Calculated properties

At the r²SCAN level, orthorhombic In3BP4 [Amm2] shows a ΔEf of -0.1 eV/atom. At the HSE12s level, Mg2YPd3 [P4/mmm] (remark: without LO-TO splitting) shows an ω_max(Γ) of 272 cm^-1. At the LAK level, tetragonal Cd2PAt [I-42d] (remark: doubtful: it includes the strain energy of another functional's geometry) shows a ΔEf of -0.5 eV/atom. At the HSE06 level, orthorhombic ordered Si0.5Ge0.5 [Amm2] ([100], [001] shear strain component = +4.5%) shows a calculated direct band gap of 0.947 eV, a strain energy Es of 10.17 meV/atom and a τ_shear of 3.380 GPa. At the GGA-PBEsol level, rhombohedral CaZrN2 [R-3m] (at 8 GPa) shows an atomic volume of 12 Å³/atom. At the optB86b-vdW level, TaNbRu4Pt2 [I4/mmm] shows a ΔEf of -0.4 eV/atom. According to GGA-PBEsol, orthorhombic ZrNbMo [Imma] has a DOS near EF (about ±0.2 eV) of 1.002 states/eV per atom, an isotropic shear modulus μ (Hill approximation) of 54.19 GPa, a Young's modulus (Voigt–Reuss–Hill average) of 147.3 GPa, a directionally averaged bare plasma frequency of 4.583 eV, a directionally averaged resistivity–mean free path product of 10.57 10⁻¹⁶ Ω m² and a VRH Poisson's ratio of 0.359. At the r²SCAN level, tetragonal HfPt2Cu [P4/mmm] shows a density of 16.90 g/cm^3, a nearest-neighbor distance averaged over all atoms of 2.779 Å, a lattice parameter a of 4.025 Å, a cell parameter along the c axis of 3.834 Å and a ⟨dNN⟩ (Cu site, 12-fold coordination) of 2.802 Å. At the WC level, monoclinic Zn3AsCl3 [Pm] shows an atomic volume of 25 Å³/atom. According to HSE06, MgNa2SnSSe3 [Cm] has a calculated bandgap of 2.0 eV. At the r²SCAN+SOC level, hexagonal ordered RbAgSe0.5Te0.5 [P-6m2] (-3% biaxial strain in (10-10), no Poisson relaxation) shows a strain energy Es of 12.23 meV/atom and a ⟨σ∥⟩ (tension positive) of -2.184 GPa. According to GGA-PBEsol, tetragonal BaZnSi2N4 [I-4] (remark: without LO-TO splitting) has an ω_max(Γ) of 897 cm^-1. According to N12, rhombohedral ordered InAs0.75Sb0.25 [R3m] (-1.5% biaxial strain in (0001), no Poisson relaxation) has a strain energy Es of 5.389 meV/atom and a ⟨σ∥⟩ (tension positive) of -1.943 GPa. At the PET-OMat-S (machine-learned potential) level, PbCdSn2Te4 [P2/m] (-2.4% uniaxial strain along [001]) shows a lowest optical phonon frequency at Γ (imaginary shown as negative) of 15.70 cm^-1. At the GGA-PBEsol level, anatase titanium dioxide [I41/amd] ([001], [100] shear strain component = +3%) (remark: doubtful: the differences between the cells may be largely numerical noise or rounding) shows a static dielectric constant of 50. As measured, unstrained TiO2 (anatase, I41/amd) has a static permittivity of 31 (298 K, at 1 MHz). At the GGA-PBEsol level, monoclinic Sn6S5Te [C2/m] (remark: without LO-TO splitting) shows an ω_max(Γ) of 198 cm^-1.